tetragonal MgHf2Pd9 in P4/mmm, neutral antisite palladium on the hafnium sublattice, 24-site supercell / SCAN+rVV10 / DOS within ~0.4 eV of EF 0.745 states/eV per atom